Calculated properties

DFT-r2SCAN gives In5CP2N2 in C2/m an optical reflectivity at a wavelength of 589 nm of 31.22 %, a real refractive index (589 nm) of 3.124, an optical extinction coefficient at a wavelength of 589 nm of 1.077, a real refractive index (193 nm) of 1.252 and an optical extinction coefficient at a wavelength of 193 nm of 1.911.
DFT-r2SCAN predicts that Ag$_{5}$Sn intermetallic in C2/m has an optical reflectivity at a wavelength of 589 nm of 74.07 %, a real refractive index (589 nm) of 1.590, an optical extinction coefficient at a wavelength of 589 nm of 4.221 and an optical extinction coefficient at a wavelength of 193 nm of 1.429.
DFT-PBEsol gives In5CPN3 in Cm (remark: doubtful: the cells may differ in a second way, such as a distortion that only some of them made, so their differences needn't come from the stated change) an optical reflectivity at a wavelength of 589 nm of 35.51 %, a real refractive index (589 nm) of 3.281, an optical extinction coefficient at a wavelength of 589 nm of 1.423, a real refractive index (193 nm) of 1.735 and an optical extinction coefficient at a wavelength of 193 nm of 2.047.
DFT-PBEsol gives Ga$_{6}$AlInAs$_{6}$Sb$_{2}$ in Pm an optical reflectivity at a wavelength of 589 nm of 44.27 %, a real refractive index (589 nm) of 4.444, an optical extinction coefficient at a wavelength of 589 nm of 1.503, a real refractive index (193 nm) of 0.939 and an optical extinction coefficient at a wavelength of 193 nm of 2.459.
EV93 predicts that Au$_{Cu}$ in FrCuF$_{3}$ (francium copper fluoride) in I4/mcm (substituted fraction x = 1/6) has an optical reflectivity at a wavelength of 589 nm of 0.883 %, a real refractive index (589 nm) of 1.040, an optical extinction coefficient at a wavelength of 589 nm of 0.188, a real refractive index (193 nm) of 1.699 and an optical extinction coefficient at a wavelength of 193 nm of 0.127.
DFT-PBEsol predicts that Zn$_{3}$CdSe$_{4}$ (zinc cadmium selenide) in Amm2 (remark: doubtful: the k-mesh, or the interpolation on it, may be too coarse) has an optical reflectivity at a wavelength of 589 nm of 24.33 %, a real refractive index (589 nm) of 2.927 and an optical extinction coefficient at a wavelength of 589 nm of 0.224.
DFT-r2SCAN predicts that MgZrRhGa intermetallic in F$\bar{4}$3m (remark: doubtful: the k-mesh, or the interpolation on it, may be too coarse) has an optical reflectivity at a wavelength of 589 nm of 46.17 % and an optical extinction coefficient at a wavelength of 589 nm of 2.494.
DFT-PBEsol predicts that VNi$_{2}$Ga intermetallic in Fm$\bar{3}$m (remark: doubtful: two programs disagree under PBEsol) has an optical reflectivity at a wavelength of 589 nm of 53.33 %, a real refractive index (589 nm) of 4.749, an optical extinction coefficient at a wavelength of 589 nm of 2.766 and an optical extinction coefficient at a wavelength of 193 nm of 1.906.